## Nb₂S₉ (P1̄, No. 2), temperature: 300 K
r²SCAN+rVV10 results
frequency ω at which the normalized cumulative κL of 100 nm grains reaches 50%: 46 1/cm
frequency ω at which the normalized cumulative κL of 100 nm grains reaches 90%: 116 1/cm